Relaxed structures from a DFT study of Ru(CO)5 adsorbed on Al-terminated RuAl(100) precovered with 6.2 CH3 per nm²

They can include metastable forms and reference structures, such as a clean host or a free molecule. Learned potentials proposed many of the starting structures, and made any amorphous part.

A slab (Al72C15H30O5Ru55), relaxed in rev-vdW-DF2 with the first 72 atoms held:
177
Lattice="12.6974 0 0 0 12.6974 0 0 0 30" pbc="T T F"
Al 0 0 6
Al 4.233 0 6
Al 8.465 0 6
Al 2.116 2.116 6
Al 6.349 2.116 6
Al 10.581 2.116 6
Al 0 4.233 6
Al 4.233 4.233 6
Al 8.465 4.233 6
Al 2.116 6.349 6
Al 6.349 6.349 6
Al 10.581 6.349 6
Al 0 8.465 6
Al 4.233 8.465 6
Al 8.465 8.465 6
Al 2.116 10.581 6
Al 6.349 10.581 6
Al 10.581 10.581 6
Ru 2.116 0 7.496
Ru 6.349 0 7.496
Ru 10.581 0 7.496
Ru 0 2.116 7.496
Ru 4.233 2.116 7.496
Ru 8.465 2.116 7.496
Ru 2.116 4.233 7.496
Ru 6.349 4.233 7.496
Ru 10.581 4.233 7.496
Ru 0 6.349 7.496
Ru 4.233 6.349 7.496
Ru 8.465 6.349 7.496
Ru 2.116 8.465 7.496
Ru 6.349 8.465 7.496
Ru 10.581 8.465 7.496
Ru 0 10.581 7.496
Ru 4.233 10.581 7.496
Ru 8.465 10.581 7.496
Al 0 0 8.993
Al 4.233 0 8.993
Al 8.465 0 8.993
Al 2.116 2.116 8.993
Al 6.349 2.116 8.993
Al 10.581 2.116 8.993
Al 0 4.233 8.993
Al 4.233 4.233 8.993
Al 8.465 4.233 8.993
Al 2.116 6.349 8.993
Al 6.349 6.349 8.993
Al 10.581 6.349 8.993
Al 0 8.465 8.993
Al 4.233 8.465 8.993
Al 8.465 8.465 8.993
Al 2.116 10.581 8.993
Al 6.349 10.581 8.993
Al 10.581 10.581 8.993
Ru 2.116 0 10.489
Ru 6.349 0 10.489
Ru 10.581 0 10.489
Ru 0 2.116 10.489
Ru 4.233 2.116 10.489
Ru 8.465 2.116 10.489
Ru 2.116 4.233 10.489
Ru 6.349 4.233 10.489
Ru 10.581 4.233 10.489
Ru 0 6.349 10.489
Ru 4.233 6.349 10.489
Ru 8.465 6.349 10.489
Ru 2.116 8.465 10.489
Ru 6.349 8.465 10.489
Ru 10.581 8.465 10.489
Ru 0 10.581 10.489
Ru 4.233 10.581 10.489
Ru 8.465 10.581 10.489
Al 0.005 4.217 11.941
Al 8.455 4.257 11.937
Al 2.127 6.309 11.944
Al 12.668 0.013 11.995
Al 2.106 2.097 11.996
Al 6.335 2.119 11.972
Al 10.592 2.083 12.005
Al 4.237 4.224 11.953
Al 6.354 6.367 12.004
Al 10.577 6.371 11.97
Al 4.294 8.467 11.963
Al 8.468 8.462 11.991
Al 12.685 8.5 11.961
Al 2.103 10.596 11.974
Al 6.363 10.574 11.998
Al 10.571 10.599 11.996
Al 4.196 12.684 11.966
Al 8.483 12.683 12.007
Ru 10.58 4.265 13.424
Ru 2.192 8.386 13.389
Ru 2.115 0.008 13.537
Ru 6.254 0.024 13.495
Ru 4.226 2.049 13.533
Ru 8.449 2.139 13.462
Ru 2.12 4.218 13.45
Ru 6.346 4.235 13.461
Ru 0.02 6.374 13.465
Ru 4.228 6.387 13.52
Ru 8.482 6.39 13.532
Ru 10.592 8.425 13.544
Ru 8.46 10.544 13.505
Ru 4.26 10.565 13.503
Ru 12.642 10.648 13.539
Ru 12.687 2.1 13.553
Ru 6.369 8.464 13.57
Ru 10.563 0.009 13.783
Al 4.233 4.224 14.703
Al 0.004 4.252 14.694
Al 8.462 4.257 14.709
Al 8.273 0.04 14.819
Al 0.13 8.447 14.792
Al 2.156 10.46 14.776
Al 0.107 0.07 15.003
Al 2.119 6.281 15.031
Al 10.54 10.414 14.956
Al 6.369 10.613 15.046
Al 6.333 2.15 15.053
Al 2.133 2.178 15.071
Al 10.546 2.285 15.051
Al 6.341 6.316 15.063
Al 10.627 6.333 15.06
Al 8.45 8.437 15.109
Al 4.271 8.475 15.069
Al 4.15 12.627 15.102
C 12.6 10.693 15.638
C 10.365 12.475 15.835
O 0.886 9.728 16.073
O 9.186 0.047 16.391
C 6.471 2.256 17.044
C 2.202 2.567 17.033
C 10.35 2.769 16.989
C 6.295 5.991 17.038
C 1.89 6.15 17.012
C 10.91 6.188 17.034
C 4.033 8.569 17.048
C 6.689 11.065 16.974
C 3.777 12.328 17.046
H 9.598 3.576 17.092
C 8.522 8.398 17.101
H 7.755 10.959 17.205
Ru 11.718 11.648 17.24
H 6.412 12.109 17.183
H 2.684 12.378 17.2
H 3.104 3.16 17.276
H 5.451 5.33 17.311
H 1.115 5.412 17.271
H 11.733 5.498 17.281
H 3.104 9.083 17.343
H 1.341 3.175 17.355
H 6.963 3.193 17.353
H 11.271 3.176 17.436
H 7.213 5.487 17.387
H 4.104 11.326 17.355
H 7.062 1.432 17.475
H 5.481 2.241 17.529
H 2.813 5.821 17.518
H 1.59 7.105 17.473
H 11.184 7.17 17.457
H 8.677 7.376 17.467
H 3.997 7.565 17.489
H 9.356 9.006 17.492
H 4.868 9.099 17.523
H 9.992 1.943 17.619
H 10.029 5.832 17.59
H 6.193 6.912 17.628
H 7.598 8.772 17.561
H 4.237 0.354 17.736
H 2.231 1.682 17.681
H 6.139 10.442 17.693
C 12.232 0.52 18.22
C 0.166 10.55 18.433
C 10.257 11.416 18.506
O 12.577 1.393 18.885
O 0.787 9.919 19.161
O 9.418 11.28 19.277

A slab (Al72C15H30O5Ru55), relaxed in rev-vdW-DF2 with the first 72 atoms held:
177
Lattice="12.6974 0 0 0 12.6974 0 0 0 30" pbc="T T F"
Al 0 0 6
Al 4.233 0 6
Al 8.465 0 6
Al 2.116 2.116 6
Al 6.349 2.116 6
Al 10.581 2.116 6
Al 0 4.233 6
Al 4.233 4.233 6
Al 8.465 4.233 6
Al 2.116 6.349 6
Al 6.349 6.349 6
Al 10.581 6.349 6
Al 0 8.465 6
Al 4.233 8.465 6
Al 8.465 8.465 6
Al 2.116 10.581 6
Al 6.349 10.581 6
Al 10.581 10.581 6
Ru 2.116 0 7.496
Ru 6.349 0 7.496
Ru 10.581 0 7.496
Ru 0 2.116 7.496
Ru 4.233 2.116 7.496
Ru 8.465 2.116 7.496
Ru 2.116 4.233 7.496
Ru 6.349 4.233 7.496
Ru 10.581 4.233 7.496
Ru 0 6.349 7.496
Ru 4.233 6.349 7.496
Ru 8.465 6.349 7.496
Ru 2.116 8.465 7.496
Ru 6.349 8.465 7.496
Ru 10.581 8.465 7.496
Ru 0 10.581 7.496
Ru 4.233 10.581 7.496
Ru 8.465 10.581 7.496
Al 0 0 8.993
Al 4.233 0 8.993
Al 8.465 0 8.993
Al 2.116 2.116 8.993
Al 6.349 2.116 8.993
Al 10.581 2.116 8.993
Al 0 4.233 8.993
Al 4.233 4.233 8.993
Al 8.465 4.233 8.993
Al 2.116 6.349 8.993
Al 6.349 6.349 8.993
Al 10.581 6.349 8.993
Al 0 8.465 8.993
Al 4.233 8.465 8.993
Al 8.465 8.465 8.993
Al 2.116 10.581 8.993
Al 6.349 10.581 8.993
Al 10.581 10.581 8.993
Ru 2.116 0 10.489
Ru 6.349 0 10.489
Ru 10.581 0 10.489
Ru 0 2.116 10.489
Ru 4.233 2.116 10.489
Ru 8.465 2.116 10.489
Ru 2.116 4.233 10.489
Ru 6.349 4.233 10.489
Ru 10.581 4.233 10.489
Ru 0 6.349 10.489
Ru 4.233 6.349 10.489
Ru 8.465 6.349 10.489
Ru 2.116 8.465 10.489
Ru 6.349 8.465 10.489
Ru 10.581 8.465 10.489
Ru 0 10.581 10.489
Ru 4.233 10.581 10.489
Ru 8.465 10.581 10.489
Al 4.217 0.005 11.94
Al 6.309 2.127 11.944
Al 4.257 8.455 11.937
Al 2.097 2.106 11.995
Al 10.596 2.103 11.974
Al 4.224 4.237 11.953
Al 12.684 4.196 11.966
Al 8.468 4.294 11.963
Al 2.118 6.335 11.973
Al 6.367 6.354 12.003
Al 10.574 6.363 11.998
Al 8.462 8.468 11.991
Al 12.683 8.483 12.007
Al 2.083 10.592 12.005
Al 6.371 10.577 11.97
Al 10.599 10.571 11.996
Al 0.013 12.668 11.995
Al 8.5 12.685 11.961
Ru 4.218 2.12 13.45
Ru 8.386 2.192 13.388
Ru 4.264 10.58 13.425
Ru 6.373 0.02 13.465
Ru 0.008 2.115 13.538
Ru 2.05 4.226 13.533
Ru 6.388 4.228 13.52
Ru 10.565 4.26 13.503
Ru 0.023 6.254 13.496
Ru 4.235 6.346 13.461
Ru 2.14 8.449 13.463
Ru 6.39 8.481 13.532
Ru 10.544 8.46 13.505
Ru 8.425 10.592 13.544
Ru 10.648 12.642 13.539
Ru 8.463 6.369 13.57
Ru 2.099 12.687 13.552
Ru 0.009 10.563 13.782
Al 4.251 0.004 14.694
Al 4.224 4.233 14.703
Al 4.258 8.462 14.709
Al 8.447 0.13 14.792
Al 10.46 2.157 14.776
Al 0.04 8.274 14.819
Al 0.07 0.106 15.004
Al 6.281 2.119 15.031
Al 10.612 6.369 15.045
Al 10.414 10.54 14.957
Al 2.178 2.132 15.072
Al 12.628 4.152 15.102
Al 8.475 4.271 15.068
Al 2.15 6.333 15.053
Al 6.315 6.341 15.063
Al 8.436 8.45 15.109
Al 2.284 10.547 15.052
Al 6.332 10.627 15.06
C 10.693 12.601 15.638
C 12.474 10.366 15.835
O 9.728 0.886 16.073
O 0.048 9.187 16.391
C 6.152 1.89 17.011
C 2.574 2.193 17.032
C 12.337 3.785 17.048
C 8.572 4.032 17.047
C 5.986 6.291 17.037
C 2.262 6.469 17.044
C 11.059 6.693 16.974
C 2.765 10.363 16.992
C 6.184 10.911 17.034
C 8.392 8.521 17.101
H 3.58 9.623 17.1
H 12.386 2.693 17.206
H 12.102 6.416 17.185
H 10.953 7.759 17.202
Ru 11.642 11.716 17.241
H 5.411 1.117 17.271
H 3.192 3.079 17.272
H 9.088 3.104 17.342
H 5.326 5.447 17.307
H 3.17 7.014 17.35
H 5.492 11.732 17.28
H 3.159 1.316 17.353
H 11.338 4.116 17.362
H 5.48 7.208 17.387
H 3.158 11.292 17.438
H 7.107 1.585 17.47
H 5.829 2.813 17.519
H 7.569 3.995 17.49
H 9.101 4.868 17.522
H 2.309 5.476 17.523
H 1.409 7.008 17.485
H 7.369 8.675 17.464
H 8.998 9.355 17.494
H 7.166 11.187 17.458
H 6.906 6.189 17.629
H 8.764 7.597 17.561
H 1.94 9.998 17.619
H 5.831 10.029 17.59
H 1.692 2.247 17.683
H 0.369 4.247 17.732
H 10.434 6.145 17.693
C 0.507 12.24 18.227
C 10.531 0.152 18.432
C 11.417 10.252 18.506
O 1.374 12.592 18.896
O 9.89 0.764 19.158
O 11.284 9.413 19.276

A slab (Al72C15H30O5Ru55), relaxed in rev-vdW-DF2 with the first 72 atoms held:
177
Lattice="12.6974 0 0 0 12.6974 0 0 0 30" pbc="T T F"
Al 0 0 6
Al 4.233 0 6
Al 8.465 0 6
Al 2.116 2.116 6
Al 6.349 2.116 6
Al 10.581 2.116 6
Al 0 4.233 6
Al 4.233 4.233 6
Al 8.465 4.233 6
Al 2.116 6.349 6
Al 6.349 6.349 6
Al 10.581 6.349 6
Al 0 8.465 6
Al 4.233 8.465 6
Al 8.465 8.465 6
Al 2.116 10.581 6
Al 6.349 10.581 6
Al 10.581 10.581 6
Ru 2.116 0 7.496
Ru 6.349 0 7.496
Ru 10.581 0 7.496
Ru 0 2.116 7.496
Ru 4.233 2.116 7.496
Ru 8.465 2.116 7.496
Ru 2.116 4.233 7.496
Ru 6.349 4.233 7.496
Ru 10.581 4.233 7.496
Ru 0 6.349 7.496
Ru 4.233 6.349 7.496
Ru 8.465 6.349 7.496
Ru 2.116 8.465 7.496
Ru 6.349 8.465 7.496
Ru 10.581 8.465 7.496
Ru 0 10.581 7.496
Ru 4.233 10.581 7.496
Ru 8.465 10.581 7.496
Al 0 0 8.993
Al 4.233 0 8.993
Al 8.465 0 8.993
Al 2.116 2.116 8.993
Al 6.349 2.116 8.993
Al 10.581 2.116 8.993
Al 0 4.233 8.993
Al 4.233 4.233 8.993
Al 8.465 4.233 8.993
Al 2.116 6.349 8.993
Al 6.349 6.349 8.993
Al 10.581 6.349 8.993
Al 0 8.465 8.993
Al 4.233 8.465 8.993
Al 8.465 8.465 8.993
Al 2.116 10.581 8.993
Al 6.349 10.581 8.993
Al 10.581 10.581 8.993
Ru 2.116 0 10.489
Ru 6.349 0 10.489
Ru 10.581 0 10.489
Ru 0 2.116 10.489
Ru 4.233 2.116 10.489
Ru 8.465 2.116 10.489
Ru 2.116 4.233 10.489
Ru 6.349 4.233 10.489
Ru 10.581 4.233 10.489
Ru 0 6.349 10.489
Ru 4.233 6.349 10.489
Ru 8.465 6.349 10.489
Ru 2.116 8.465 10.489
Ru 6.349 8.465 10.489
Ru 10.581 8.465 10.489
Ru 0 10.581 10.489
Ru 4.233 10.581 10.489
Ru 8.465 10.581 10.489
Al -0.001 8.488 11.948
Al 0.009 0.002 11.958
Al 4.215 0.005 11.998
Al 8.464 0 11.961
Al 2.105 2.107 11.997
Al 6.266 2.123 11.99
Al 10.586 2.103 11.966
Al 0.007 4.218 11.963
Al 4.258 4.227 12.019
Al 8.452 4.281 11.951
Al 2.134 6.287 11.965
Al 6.35 6.349 12.022
Al 10.58 6.36 11.976
Al 4.279 8.457 11.959
Al 8.469 8.469 11.973
Al 2.112 10.593 11.976
Al 6.362 10.587 11.982
Al 10.575 10.573 11.958
Ru 8.383 2.189 13.373
Ru 2.19 8.383 13.378
Ru 6.298 0.002 13.529
Ru 12.667 2.094 13.521
Ru 2.156 4.209 13.517
Ru 10.55 4.262 13.503
Ru 8.497 6.328 13.518
Ru 0.006 6.362 13.468
Ru 6.329 8.489 13.522
Ru 10.63 8.457 13.517
Ru 4.278 10.572 13.521
Ru 8.459 10.629 13.506
Ru 12.647 10.624 13.542
Ru 10.624 12.642 13.549
Ru 2.113 12.696 13.529
Ru 4.181 2.098 13.583
Ru 6.369 4.236 13.573
Ru 4.238 6.353 13.564
Al 0.003 4.235 14.712
Al 8.466 8.467 14.72
Al 8.409 0.155 14.789
Al 10.443 2.155 14.79
Al 0.16 8.433 14.795
Al 2.166 10.454 14.777
Al 10.483 10.477 14.945
Al 0.09 0.071 14.98
Al 2.099 6.291 15.042
Al 2.079 2.147 15.098
Al 6.292 2.102 15.061
Al 4.264 4.241 15.097
Al 8.471 4.244 15.068
Al 6.395 6.384 15.073
Al 10.623 6.394 15.066
Al 4.242 8.463 15.064
Al 6.406 10.61 15.083
Al 4.164 12.66 15.096
C 12.608 10.65 15.607
C 10.649 12.591 15.605
O 9.725 0.867 16.093
O 0.891 9.728 16.092
C 6.551 1.806 17.027
C 8.964 3.931 16.988
C 1.63 6.392 16.989
C 6.761 6.631 17.031
C 10.818 6.661 17.04
C 3.979 8.645 17.038
C 6.837 10.711 17.037
C 3.686 12.323 17.016
C 1.653 2.19 17.06
C 4.18 4.318 17.09
H 2.584 12.311 17.087
H 8.938 2.862 17.244
H 9.983 4.291 17.187
H 7.814 6.933 17.174
H 11.377 7.595 17.231
H 7.747 11.326 17.172
Ru 11.556 11.541 17.168
H 7.418 1.162 17.255
H 0.973 1.367 17.343
H 1.123 3.128 17.314
H 0.948 5.563 17.251
H 1.102 7.323 17.258
H 3 9.078 17.3
H 4.038 11.337 17.347
H 3.149 4.221 17.446
H 5.67 1.308 17.452
H 4.564 5.28 17.458
H 11.376 5.859 17.549
H 6.137 7.419 17.474
H 4.032 7.667 17.535
H 4.753 9.283 17.486
H 7.071 9.72 17.461
H 6.705 2.746 17.573
H 4.768 3.52 17.564
H 6.615 5.718 17.625
H 9.853 6.759 17.563
H 2.53 2.123 17.719
H 8.299 4.445 17.698
H 2.497 6.318 17.656
H 6.061 11.168 17.667
H 4.026 0.363 17.758
C 10.355 10.318 18.011
C 11.071 0.316 18.377
C 0.294 11.012 18.405
O 9.654 9.567 18.535
O 10.822 1.211 19.049
O 1.138 10.71 19.12

A slab (Al72C15H30O5Ru55), relaxed in rev-vdW-DF2 with the first 72 atoms held:
177
Lattice="12.6974 0 0 0 12.6974 0 0 0 30" pbc="T T F"
Al 0 0 6
Al 4.233 0 6
Al 8.465 0 6
Al 2.116 2.116 6
Al 6.349 2.116 6
Al 10.581 2.116 6
Al 0 4.233 6
Al 4.233 4.233 6
Al 8.465 4.233 6
Al 2.116 6.349 6
Al 6.349 6.349 6
Al 10.581 6.349 6
Al 0 8.465 6
Al 4.233 8.465 6
Al 8.465 8.465 6
Al 2.116 10.581 6
Al 6.349 10.581 6
Al 10.581 10.581 6
Ru 2.116 0 7.496
Ru 6.349 0 7.496
Ru 10.581 0 7.496
Ru 0 2.116 7.496
Ru 4.233 2.116 7.496
Ru 8.465 2.116 7.496
Ru 2.116 4.233 7.496
Ru 6.349 4.233 7.496
Ru 10.581 4.233 7.496
Ru 0 6.349 7.496
Ru 4.233 6.349 7.496
Ru 8.465 6.349 7.496
Ru 2.116 8.465 7.496
Ru 6.349 8.465 7.496
Ru 10.581 8.465 7.496
Ru 0 10.581 7.496
Ru 4.233 10.581 7.496
Ru 8.465 10.581 7.496
Al 0 0 8.993
Al 4.233 0 8.993
Al 8.465 0 8.993
Al 2.116 2.116 8.993
Al 6.349 2.116 8.993
Al 10.581 2.116 8.993
Al 0 4.233 8.993
Al 4.233 4.233 8.993
Al 8.465 4.233 8.993
Al 2.116 6.349 8.993
Al 6.349 6.349 8.993
Al 10.581 6.349 8.993
Al 0 8.465 8.993
Al 4.233 8.465 8.993
Al 8.465 8.465 8.993
Al 2.116 10.581 8.993
Al 6.349 10.581 8.993
Al 10.581 10.581 8.993
Ru 2.116 0 10.489
Ru 6.349 0 10.489
Ru 10.581 0 10.489
Ru 0 2.116 10.489
Ru 4.233 2.116 10.489
Ru 8.465 2.116 10.489
Ru 2.116 4.233 10.489
Ru 6.349 4.233 10.489
Ru 10.581 4.233 10.489
Ru 0 6.349 10.489
Ru 4.233 6.349 10.489
Ru 8.465 6.349 10.489
Ru 2.116 8.465 10.489
Ru 6.349 8.465 10.489
Ru 10.581 8.465 10.489
Ru 0 10.581 10.489
Ru 4.233 10.581 10.489
Ru 8.465 10.581 10.489
Al 10.594 2.125 11.941
Al 10.561 10.574 11.949
Al 0.037 0.005 11.981
Al 4.215 -0.001 11.955
Al 2.129 2.109 11.991
Al 6.337 2.144 11.95
Al 0.009 4.23 11.979
Al 4.226 4.213 11.962
Al 8.474 4.253 11.967
Al 2.12 6.343 11.984
Al 6.355 6.379 12.004
Al 10.568 6.363 11.959
Al 4.254 8.441 11.984
Al 8.417 8.478 12.033
Al 12.683 8.463 11.974
Al 2.092 10.588 11.968
Al 6.354 10.553 12.006
Al 8.49 12.671 11.962
Ru 10.627 0.009 13.429
Ru 6.379 0.056 13.414
Ru 10.593 4.242 13.446
Ru 4.181 10.559 13.412
Ru 0.063 2.115 13.532
Ru 4.245 2.067 13.5
Ru 8.427 2.147 13.483
Ru 2.072 4.223 13.529
Ru 6.401 4.218 13.491
Ru 4.231 6.333 13.469
Ru 0.041 6.351 13.518
Ru 2.047 8.468 13.519
Ru 10.571 8.478 13.477
Ru 0.04 10.583 13.505
Ru 8.41 6.329 13.574
Ru 2.111 12.692 13.563
Ru 8.379 10.591 13.694
Ru 6.334 8.49 13.806
Al 10.599 2.13 14.687
Al 4.233 4.205 14.698
Al 10.592 6.347 14.717
Al 10.648 10.603 14.703
Al 8.551 0.134 14.826
Al 4.065 8.432 14.843
Al 4.289 12.622 14.812
Al 8.582 8.402 15.003
Al 6.157 10.803 15.034
Al 12.683 0.011 15.073
Al 2.18 2.104 15.096
Al 6.326 2.143 15.05
Al 8.539 4.206 15.066
Al 12.666 4.231 15.071
Al 6.294 6.207 15.096
Al 2.141 6.333 15.065
Al 12.647 8.456 15.07
Al 2.094 10.586 15.069
C 8.231 10.681 15.826
C 6.203 8.691 15.869
O 4.982 8.586 16.41
O 8.675 11.85 16.358
C 5.223 11.743 16.695
H 4.454 12.545 16.854
C 12.277 0.029 17.033
C 6.271 2.088 17.047
C 8.952 3.911 16.999
C 5.96 5.827 17.037
C 2.38 6.388 17.048
C 12.297 8.409 17.038
C 2.397 2.107 17.083
C 12.489 4.247 17.058
H 5.511 4.823 17.145
C 2.16 10.58 17.067
H 9.119 2.834 17.187
H 4.796 10.878 17.218
H 6.097 12.142 17.229
H 11.645 0.9 17.288
H 9.875 4.434 17.281
H 11.735 7.5 17.311
Ru 7.716 9.248 17.277
H 11.703 11.832 17.337
H 2.922 1.204 17.44
H 5.288 1.779 17.434
H 2.991 2.974 17.426
H 11.942 3.363 17.428
H 11.946 5.137 17.418
H 2.935 5.503 17.402
H 2.951 7.272 17.377
H 11.675 9.268 17.353
H 7.025 1.399 17.464
H 6.482 3.074 17.478
H 5.25 6.544 17.467
H 2.782 9.762 17.468
H 1.152 10.457 17.482
H 2.55 11.525 17.476
H 1.438 2.141 17.617
H 0.772 4.252 17.551
H 1.419 6.405 17.578
H 0.468 0.073 17.678
H 8.174 4.231 17.704
H 6.864 5.822 17.661
C 8.69 7.692 17.745
H 0.507 8.422 17.655
O 9.357 6.804 18.077
C 8.841 10.278 18.511
C 6.354 9.033 18.677
O 9.481 10.88 19.25
O 5.572 8.895 19.506

A slab (Al72C15H30O5Ru55), relaxed in rev-vdW-DF2 with the first 72 atoms held:
177
Lattice="12.6974 0 0 0 12.6974 0 0 0 30" pbc="T T F"
Al 0 0 6
Al 4.233 0 6
Al 8.465 0 6
Al 2.116 2.116 6
Al 6.349 2.116 6
Al 10.581 2.116 6
Al 0 4.233 6
Al 4.233 4.233 6
Al 8.465 4.233 6
Al 2.116 6.349 6
Al 6.349 6.349 6
Al 10.581 6.349 6
Al 0 8.465 6
Al 4.233 8.465 6
Al 8.465 8.465 6
Al 2.116 10.581 6
Al 6.349 10.581 6
Al 10.581 10.581 6
Ru 2.116 0 7.496
Ru 6.349 0 7.496
Ru 10.581 0 7.496
Ru 0 2.116 7.496
Ru 4.233 2.116 7.496
Ru 8.465 2.116 7.496
Ru 2.116 4.233 7.496
Ru 6.349 4.233 7.496
Ru 10.581 4.233 7.496
Ru 0 6.349 7.496
Ru 4.233 6.349 7.496
Ru 8.465 6.349 7.496
Ru 2.116 8.465 7.496
Ru 6.349 8.465 7.496
Ru 10.581 8.465 7.496
Ru 0 10.581 7.496
Ru 4.233 10.581 7.496
Ru 8.465 10.581 7.496
Al 0 0 8.993
Al 4.233 0 8.993
Al 8.465 0 8.993
Al 2.116 2.116 8.993
Al 6.349 2.116 8.993
Al 10.581 2.116 8.993
Al 0 4.233 8.993
Al 4.233 4.233 8.993
Al 8.465 4.233 8.993
Al 2.116 6.349 8.993
Al 6.349 6.349 8.993
Al 10.581 6.349 8.993
Al 0 8.465 8.993
Al 4.233 8.465 8.993
Al 8.465 8.465 8.993
Al 2.116 10.581 8.993
Al 6.349 10.581 8.993
Al 10.581 10.581 8.993
Ru 2.116 0 10.489
Ru 6.349 0 10.489
Ru 10.581 0 10.489
Ru 0 2.116 10.489
Ru 4.233 2.116 10.489
Ru 8.465 2.116 10.489
Ru 2.116 4.233 10.489
Ru 6.349 4.233 10.489
Ru 10.581 4.233 10.489
Ru 0 6.349 10.489
Ru 4.233 6.349 10.489
Ru 8.465 6.349 10.489
Ru 2.116 8.465 10.489
Ru 6.349 8.465 10.489
Ru 10.581 8.465 10.489
Ru 0 10.581 10.489
Ru 4.233 10.581 10.489
Ru 8.465 10.581 10.489
Al 10.577 2.113 11.948
Al 6.352 10.585 11.949
Al 10.577 10.584 11.95
Al 0.001 -0.001 11.983
Al 4.232 -0.001 11.984
Al 8.465 -0.001 11.996
Al 2.117 2.133 11.958
Al 6.351 2.113 11.95
Al 0.01 4.241 12
Al 4.225 4.24 12.001
Al 8.465 4.233 11.985
Al 2.117 6.349 11.977
Al 6.333 6.348 11.958
Al 10.596 6.349 11.958
Al 0.007 8.457 12
Al 4.225 8.456 12
Al 8.465 8.464 11.984
Al 2.116 10.567 11.957
Ru 2.117 0 13.502
Ru 6.346 0 13.505
Ru 0.003 2.11 13.48
Ru 4.231 2.108 13.485
Ru 8.463 2.118 13.504
Ru 6.355 4.234 13.485
Ru 10.577 4.235 13.483
Ru 4.186 6.348 13.55
Ru 8.464 6.348 13.503
Ru 0.045 6.351 13.545
Ru 2.116 8.422 13.544
Ru 6.356 8.463 13.48
Ru 10.573 8.464 13.482
Ru 0.002 10.587 13.482
Ru 4.231 10.585 13.483
Ru 8.464 10.578 13.506
Ru 10.584 12.696 13.504
Ru 2.119 4.282 13.55
Al 2.115 2.14 14.734
Al 6.346 2.12 14.737
Al 10.585 2.12 14.728
Al 6.326 6.349 14.735
Al 10.604 6.348 14.734
Al 2.116 10.559 14.733
Al 6.345 10.577 14.735
Al 10.585 10.578 14.735
Al 0.007 0.002 15.05
Al 8.468 0.002 15.051
Al 4.259 4.203 15.06
Al 8.469 4.237 15.053
Al 12.675 4.205 15.051
Al 2.113 6.358 15.135
Al 4.263 8.492 15.058
Al 8.463 8.453 15.055
Al 12.666 8.492 15.056
Al 4.222 12.691 15.056
C 0.021 0.021 17.048
C 8.498 0.026 17.048
C 4.486 3.949 17.038
C 12.461 3.959 17.026
C 4.528 8.726 17.032
C 12.407 8.722 17.032
C 8.497 4.237 17.05
C 2.093 6.459 17.123
C 8.448 8.406 17.054
C 4.183 12.656 17.055
H 5.402 9.371 17.238
H 11.562 9.402 17.245
H 5.178 3.115 17.256
H 11.805 3.099 17.251
H 0.935 0.495 17.446
H 9.19 0.797 17.431
H 9.211 3.495 17.449
H 7.618 7.791 17.441
H 3.441 11.93 17.432
H 7.506 0.247 17.479
H 11.86 0.58 17.46
H 3.917 0.939 17.486
H 3.537 3.709 17.548
H 0.723 3.768 17.537
H 7.511 3.998 17.482
H 4.903 4.841 17.536
H 12.004 4.839 17.511
H 8.797 5.219 17.456
H 1.161 6.058 17.543
H 2.174 7.502 17.458
H 12.185 7.771 17.546
H 9.381 7.982 17.465
H 0.596 9.151 17.531
H 3.664 9.204 17.524
H 8.334 9.409 17.501
H 12.671 11.701 17.473
H 8.828 11.76 17.474
H 5.155 12.369 17.492
H 2.925 5.905 17.578
H 4.707 7.772 17.555
O 7.528 2.058 19.885
O 10.567 11.722 19.877
O 0.879 2.064 19.964
O 10.551 5.075 19.98
C 10.556 0.142 20.149
C 8.646 2.048 20.154
C 12.452 2.052 20.204
C 10.547 3.949 20.214
Ru 10.543 2.038 20.603
C 10.518 2.005 22.559
O 10.504 1.986 23.707
